[SCAN] AlNi2Ti [P63/mmc]: density of states within about 0.2 eV of the Fermi level = 0.656 states/eV per atom
[r2SCAN] In2SSeTe [Cm]: hole mass (harmonic mean over directions) = 0.775 m_e
[PBEsol] IrSi2 [Pnnm]: transverse speed of sound in a polycrystal = 3.098 km/s, elastic Debye temperature = 414.3 K
[HSE06] Ga2AuZnBa [Imm2], on the lattice of BaMgAuGa2: calculated band gap = 0.0 eV
[MS-B86bl] Cu2Al7 [P-31m]: volume = 15 Å³ per atom
[r2SCAN] InGaAl3N5 [Imm2] (remark: without LO-TO splitting): highest zone-center phonon frequency = 811 cm⁻¹
[r²SCAN+rVV10] Ni2Ag5 [C2/m]: density of states within about 0.2 eV of the Fermi level = 0.561 states/eV per atom
[PBEsol] hexagonal La2O3 [P-3m1], -1.5% uniaxial strain along [1-100]: static dielectric constant = 26 [lab value: unstrained La2O3 (P-3m1): static permittivity 30 (approximate)]
[MACE-MPA-0 (machine-learned potential)] SnLa2PbO6 [R3]: volume = 17 Å³ per atom
[HSE06] Cu5Ag [P-62m], on the lattice of AgZn5: density of states within about 0.2 eV of the Fermi level = 0.246 states/eV per atom
[PBEsol] Bi3InAg4Sb4 [Pm]: density of states within about 0.4 eV of the Fermi level = 0.417 states/eV per atom
[LDA] GaRu3 [I4/mmm]: volume = 13 Å³ per atom